Calculations on Cu3GaN (space group Pm-3m) (P = 2.5 GPa) with PET-OMAD-S (machine-learned potential) yield a volume of 11.8 Å^3/atom.